Calculated properties

Ni/Si-terminated NiSi(010) with one Ni atom 5.0 Å below the surface replaced by Ag, axis convention b < a < c by RPBE on rescaled rev-vdW-DF2 geometries (remark: the same calculation in rev-vdW-DF2 missed its lab check on pure metals) -> Ag_Ni defect formation energy (μ_Ag from solid Ag, μ_Ni from ferromagnetic bulk Ni) 2.35 eV
substitutional tin on an zirconium site in a-Ni50Zr50, site average by r²SCAN (remark: not checked against measurements; a learned potential made the glass; only 2 sites gave a value) -> substitutional formation energy referenced to bulk Sn and bulk Zr -0.64 eV
Rh_Ir in IrAl(110) (Al/Ir-terminated, site depth 2.3 Å) by BEEF-vdW on rescaled rev-vdW-DF2 geometries (remark: the same calculation in rev-vdW-DF2 missed its lab check on pure metals) -> substitution energy E_sub (Rh on the Ir site, elemental solid reference states) -0.30 eV, solute segregation energy (zero at the corresponding site 4.4 Å deep, negative where this site is more stable) -0.06 eV
Zn_Ti in TiSi(210) (Si/Ti-terminated, site depth 0.8 Å), axis convention b < c < a by RPBE on rescaled rev-vdW-DF2 geometries (remark: the same calculation in rev-vdW-DF2 missed its lab check on pure metals) -> substitution energy E_sub (Zn on the Ti site, elemental solid reference states) 1.98 eV, solute segregation energy (zero at the corresponding site 5.1 Å deep, negative where this site is more stable) -1.07 eV
S in place of one Si atom 2.6 Å below the Si/Ti-terminated Ti5Si3(0001) surface by BEEF-vdW on rescaled rev-vdW-DF2 geometries (remark: the same calculation in rev-vdW-DF2 missed its lab check on pure metals) -> incorporation energy of S in place of Si (vs. gaseous H2S less H2 for S, crystalline Si for the removed atom) -0.52 eV
Co/Si-terminated CoSi(100) with one Co atom 3.0 Å below the surface replaced by Nb by r²SCAN+rVV10 on rescaled rev-vdW-DF2 geometries (remark: the same calculation in rev-vdW-DF2 missed its lab check on pure metals; the slab may have a lower magnetic state; the clean slab may be magnetic) -> Nb_Co defect formation energy (μ_Nb from solid Nb, μ_Co from ferromagnetic bulk Co) 1.95 eV
Nb in place of one Ni atom 4.2 Å below the Al/Ni-terminated NiAl(110) surface by rev-vdW-DF2 (remark: this method missed its lab check on pure metals) -> Nb_Ni defect formation energy (μ_Nb from solid Nb, μ_Ni from ferromagnetic bulk Ni) 2.29 eV
Hf in place of one Si atom 4.6 Å below the Si/Ti-terminated C54-TiSi2(131) surface, axes a < b < c by BEEF-vdW on rescaled rev-vdW-DF2 geometries (remark: the same calculation in rev-vdW-DF2 missed its lab check on pure metals) -> substitution energy E_sub (Hf on the Si site, elemental solid reference states) 1.28 eV
substitutional vanadium on an tantalum site in a-Ru37Ta37N26, site average by PBEsol on r²SCAN geometries (remark: not checked against measurements; a learned potential made the glass; only 2 sites gave a value) -> substitutional formation energy referenced to bulk V and bulk Ta 0.37 eV
Rh in place of one Pd atom 1.9 Å below the Pd(100) surface by rev-vdW-DF2 (remark: this method missed its lab check on pure metals) -> substitution energy E_sub (Rh on the Pd site, elemental solid reference states) 0.27 eV, solute segregation energy (zero at the corresponding site 3.9 Å deep, negative where this site is more stable) 0.01 eV
TiN(100) surface with one N atom 4.3 Å below it replaced by Nb, off-site relaxation of Nb by BEEF-vdW on rescaled rev-vdW-DF2 geometries (remark: the same calculation in rev-vdW-DF2 missed its lab check on pure metals) -> substitution energy of Nb for N, Nb from solid Nb, N returned to gaseous NH3 minus 3/2 H2 10.34 eV
V on Ni's site in amorphous Ni50Ta50, mean over sites by RPBE on r²SCAN geometries (remark: not checked against measurements; a learned potential made the glass; only 2 sites gave a value) -> substitutional formation energy referenced to bulk V and bulk Ni 0.66 eV
single scandium solute atom on a substitutional site 4.5 Å below the (0001) surface of titanium by rev-vdW-DF2 (remark: this method missed its lab check on pure metals; magnetic, but relaxed without spin) -> substitution energy E_sub (Sc on the Ti site, elemental solid reference states) 0.20 eV
Ni(100) (FM state) with Hf on one Ni site 3.4 Å deep by r²SCAN+rVV10 on rescaled rev-vdW-DF2 geometries (remark: the same calculation in rev-vdW-DF2 missed its lab check on pure metals) -> Hf_Ni defect formation energy (μ_Hf from solid Hf, μ_Ni from ferromagnetic bulk Ni) -0.83 eV, solute segregation energy (zero at the corresponding site 5.2 Å deep, negative where this site is more stable) 0.05 eV
rhodium incorporated at one Si lattice site 0.4 Å beneath the NbSi2(10-12) surface (Si-terminated) by RPBE on rescaled rev-vdW-DF2 geometries (remark: the same calculation in rev-vdW-DF2 missed its lab check on pure metals) -> substitution energy E_sub (Rh on the Si site, elemental solid reference states) 0.61 eV, solute segregation energy (zero at the corresponding site 4.1 Å deep, negative where this site is more stable) -0.70 eV
substitutional sodium on an ruthenium site in a-Ru50Zr50, site average by PBEsol on r²SCAN geometries (remark: not checked against measurements; a learned potential made the glass) -> substitutional formation energy referenced to bulk Na and bulk Ru 2.46 eV
substitutional Sc (Ru site, 2.2 Å deep) in Ru/Si-terminated RuSi(110) (CsCl prototype) by r²SCAN+rVV10 on rescaled rev-vdW-DF2 geometries (remark: the same calculation in rev-vdW-DF2 missed its lab check on pure metals) -> substitution energy E_sub (Sc on the Ru site, elemental solid reference states) 0.90 eV, solute segregation energy (zero at the corresponding site 4.2 Å deep, negative where this site is more stable) -0.77 eV
single scandium solute atom on a substitutional site 4.6 Å below the (111) surface of platinum by rev-vdW-DF2 (remark: this method missed its lab check on pure metals) -> substitution energy E_sub (Sc on the Pt site, elemental solid reference states) -4.28 eV
single Sn-for-Zr substitution 1.1 Å under the terminating Si plane of ZrSi2(021), axes c < a < b, Sn relaxes off the site by BEEF-vdW on rescaled rev-vdW-DF2 geometries (remark: the same calculation in rev-vdW-DF2 missed its lab check on pure metals) -> substitutional energy of Sn at the Zr site (reference states: crystalline α-Sn and Zr) 2.82 eV
Ir replacing one Rh atom at a depth of 3.3 Å in Si-terminated RhSi(011) (MnP structure), axis convention b < a < c by RPBE on rescaled rev-vdW-DF2 geometries (remark: the same calculation in rev-vdW-DF2 missed its lab check on pure metals) -> substitution energy E_sub (Ir on the Rh site, elemental solid reference states) 0.23 eV
substitutional sodium on an palladium site in a-Pd80Si20, site average by r²SCAN (remark: not checked against measurements; a learned potential made the glass) -> substitutional formation energy referenced to bulk Na and bulk Pd 0.59 eV
substitutional yttrium on an nickel site in a-Ni55W45, site average by PBEsol on r²SCAN geometries (remark: not checked against measurements; a learned potential made the glass) -> substitutional formation energy referenced to bulk Y and bulk Ni 1.87 eV
single substitutional Pt impurity in the surface plane of Ru(10-11) by RPBE on rescaled rev-vdW-DF2 geometries (remark: the same calculation in rev-vdW-DF2 missed its lab check on pure metals) -> substitution energy E_sub (Pt on the Ru site, elemental solid reference states) -0.84 eV, solute segregation energy (zero at the corresponding site 4.4 Å deep, negative where this site is more stable) -0.82 eV
Nb substituting for one Cu atom at a depth of 3.5 Å in Al-terminated θ-CuAl2(001) by BEEF-vdW on rescaled rev-vdW-DF2 geometries (remark: the same calculation in rev-vdW-DF2 missed its lab check on pure metals; a whole plane shifted sideways, so it may depend on the slab's size) -> substitution energy E_sub (Nb on the Cu site, elemental solid reference states) 1.36 eV
Hf on Ta's site in amorphous Ta4N, mean over sites by PBEsol on r²SCAN geometries (remark: not checked against measurements; a learned potential made the glass) -> substitutional formation energy referenced to bulk Hf and bulk Ta -0.07 eV
substitutional vanadium on an tungsten site in a-Ta40W35Si25, site average by RPBE on r²SCAN geometries (remark: not checked against measurements; a learned potential made the glass; only 2 sites gave a value) -> substitutional formation energy referenced to bulk V and bulk W -0.47 eV
substitutional silver on an nickel site in a-Ni50Zr50, site average by PBEsol on r²SCAN geometries (remark: not checked against measurements; a learned potential made the glass; only 2 sites gave a value) -> substitutional formation energy referenced to bulk Ag and bulk Ni 1.14 eV
Co/Si-terminated CoSi2(110) with one Co atom 3.8 Å below the surface replaced by Hf, off-site relaxation of Hf by r²SCAN+rVV10 on rescaled rev-vdW-DF2 geometries (remark: the same calculation in rev-vdW-DF2 missed its lab check on pure metals) -> Hf_Co defect formation energy (μ_Hf from solid Hf, μ_Co from ferromagnetic bulk Co) 2.24 eV
substitutional boron on an tantalum site in a-Ta39Al14N47, site average by r²SCAN (remark: not checked against measurements; a learned potential made the glass) -> substitutional formation energy referenced to bulk B and bulk Ta 1.75 eV
substitutional silicon on an nickel site in a-Ni60Nb40, site average by RPBE on r²SCAN geometries (remark: not checked against measurements; a learned potential made the glass; only 2 sites gave a value) -> substitutional formation energy referenced to bulk Si and bulk Ni -0.86 eV
substitutional zinc on an zirconium site in a-Ni50Zr50, site average by RPBE on r²SCAN geometries (remark: not checked against measurements; a learned potential made the glass; only 2 sites gave a value) -> substitutional formation energy referenced to bulk Zn and bulk Zr 0.02 eV
substitutional palladium on an titanium site in a-TiB2, site average by r²SCAN (remark: not checked against measurements; a learned potential made the glass) -> substitutional formation energy referenced to bulk Pd and bulk Ti 1.91 eV